Compound & System & Theory & Remark & Si 2p core-level shift with respect to the mean binding energy in the silicon interior [eV] \\
\hline
nitrided SiO2 on Si(001) & Si atom (bonded to 4 O at 1.60 to 1.62 Å; 5.7 Å into the amorphous SiO2 from the interface) in a stack & HSE06 ΔSCF & atoms' shifts narrowly missed their lab check; one small model of the interface; the frozen core made Si's shifts 12% too large in test molecules; includes this model's interface dipole & 4.12 \\